compound  system  method  E_strain [meV atom⁻¹]  mean in-plane normal stress in the tension-positive convention [GPa]
9R-BaSiO3  ε_biax = +2.4% in the (11-20) plane, all other strains zero  r²SCAN  15.54  8.227